DFT results

* H interstitial defect in a low-density amorphous InGaZnO₄ network (5.24 g cm⁻³), S6 (168-atom structural model): DFT (r2SCAN) (remark: a learned potential made the glass; not checked against measurements; the RPA puts such levels lower in energy; corrected for the glass's own relaxation) E_CBM − ε(+1/-1) for the lowest-energy site at each q (hydride only at q = -1) -0.72 eV, Ec − E(+1/-1), lowest-energy site for each charge state -0.53 eV
* gas-phase oxidative addition Rh(C2H4)2(acac) + HCl → RhH(C2H4)2(acac)Cl, acac: acetylacetonate: transition-state theory with Eckart tunneling on ωB97M-V//ωB97X-D3(BJ) (remark: this method missed its lab check on rates; may be far slower at low pressure) log₁₀[k∞(100 °C)/(cm³ molec⁻¹ s⁻¹)] -22.3, log₁₀[k∞(200 °C)/(cm³ molec⁻¹ s⁻¹)] -20.4, log₁₀[k∞(300 °C)/(cm³ molec⁻¹ s⁻¹)] -19.0, log₁₀[k∞(400 °C)/(cm³ molec⁻¹ s⁻¹)] -18.1